At the r²SCAN+rVV10 level, ZrF [R-3m, #166] shows a shear modulus of 29.8 GPa, a Young's modulus of 77.2 GPa, a Poisson ratio of 0.29, a density of 5.60 g/cm³, a hydrostatic bulk modulus of 49.6 GPa and a universal anisotropy index of 3.7.
At the DFT-r2SCAN level, BaNi4Sn12 [Im-3] shows a shear modulus of 25.8 GPa, a Young's modulus of 69.2 GPa, a Poisson ratio of 0.34, a density of 7.52 g/cm³, a hydrostatic bulk modulus of 72.9 GPa and a universal anisotropy index of 1.6.
According to DFT-r2SCAN, MgRuSn₄ [I4/mcm, #140] has a shear modulus of 56.8 GPa, a Young's modulus of 139 GPa, a Poisson ratio of 0.23, a density of 7.68 g/cm³, a hydrostatic bulk modulus of 84.6 GPa and a universal anisotropy index of 0.08.
At the DFT-r2SCAN level, ScCrC2 [P63/mmc] shows a shear modulus of 139 GPa, a Young's modulus of 335 GPa, a Poisson ratio of 0.21, a density of 4.83 g/cm³, a hydrostatic bulk modulus of 189 GPa and a universal anisotropy index of 0.10.
According to r²SCAN+rVV10, CsGaS2-mC16 [C2/c] has a shear modulus of 9.1 GPa, a Young's modulus of 23.5 GPa, a Poisson ratio of 0.29, a density of 3.67 g/cm³, a hydrostatic bulk modulus of 17.2 GPa and a universal anisotropy index of 3.1.
At the DFT-r2SCAN level, ZrTiNb₂ [P4mm, #99] shows a shear modulus of 29.5 GPa, a Young's modulus of 81.8 GPa, a Poisson ratio of 0.39, a density of 7.01 g/cm³, a hydrostatic bulk modulus of 120 GPa and a universal anisotropy index of 0.84.
According to DFT-r2SCAN, MnAl₂ [I4₁/amd, #141] has a shear modulus of 74.1 GPa, a Young's modulus of 177 GPa, a Poisson ratio of 0.19, a density of 4.27 g/cm³, a hydrostatic bulk modulus of 95.8 GPa and a universal anisotropy index of 0.17.
At the DFT-r2SCAN level, ScGe [Cmcm, #63] shows a shear modulus of 63.2 GPa, a Young's modulus of 155 GPa, a Poisson ratio of 0.23, a density of 5.10 g/cm³, a hydrostatic bulk modulus of 94.8 GPa and a universal anisotropy index of 0.25.
At the DFT-r2SCAN level, Ca2Pt7GaSi3 [I-4m2] shows a shear modulus of 54.4 GPa, a Young's modulus of 146 GPa, a Poisson ratio of 0.34, a density of 11.9 g/cm³, a hydrostatic bulk modulus of 155 GPa and a universal anisotropy index of 0.10.
According to DFT-r2SCAN, AgCuF6 [R-3] has a shear modulus of 29.5 GPa, a Young's modulus of 67.7 GPa, a Poisson ratio of 0.15, a density of 4.75 g/cm³, a hydrostatic bulk modulus of 27.3 GPa and a universal anisotropy index of 4.1.
At the DFT-r2SCAN level, Mg3Ru2PtSn3 [P-62m] shows a shear modulus of 51.6 GPa, a Young's modulus of 135 GPa, a Poisson ratio of 0.31, a density of 8.60 g/cm³, a hydrostatic bulk modulus of 115 GPa and a universal anisotropy index of 0.22.
At the DFT-r2SCAN level, Sc₂Hf₃N₄ [P-3m1, #164] shows a shear modulus of 145 GPa, a Young's modulus of 354 GPa, a Poisson ratio of 0.22, a density of 9.84 g/cm³, a hydrostatic bulk modulus of 213 GPa and a universal anisotropy index of 0.17.